Computed values

Calculations on the Fd-3m silicon host with thallium impurities at 3.12% occupancy of the Si site (1.5×10²¹ cm⁻³) (without spin-orbit coupling, periodic arrangement of neutral dopant atoms, undoped bulk r2SCAN cell dimensions) with TASK on r2SCAN geometries (remark: not checked against measurements) yield a Fermi level below the valence band edge (undoped host with as many holes in jellium) of 0.444 eV.
Calculations on GaAs:Si (F-43m, N_Si = 8.1×10²⁰ cm⁻³, 3.7% of As sites) (without spin-orbit coupling, periodic arrangement of neutral dopant atoms, undoped bulk r2SCAN cell dimensions) with LAK on r2SCAN geometries (remark: not checked against measurements) yield a Fermi level below the valence band edge of 0.245 eV and a Fermi level below the conduction band edge of 1.604 eV.
With TASK on r2SCAN geometries, we obtain for SiGe:Ga (F-43m, N_Ga = 3.7×10²⁰ cm⁻³, 1.56% of Ge sites) (periodically doped ordered alloy, neutral impurities, r2SCAN cell parameters from before doping, excluding SOC) (remark: not checked against measurements) a Fermi level below the valence band edge (undoped host with as many holes in rigid bands) of 0.213 eV and a density of states at the Fermi level (undoped host with as many holes in rigid bands) of 2.7e+21 per eV per cm³.
Calculations on bulk Si (Fd-3m) containing B_Si defects at a site fraction of 0.781% (3.9×10²⁰ cm⁻³) (without spin-orbit coupling, periodic arrangement of neutral dopant atoms, undoped bulk r2SCAN cell dimensions) with LAK on r2SCAN geometries (remark: not checked against measurements) yield a Fermi level below the valence band edge (undoped host with as many holes in jellium) of 0.163 eV.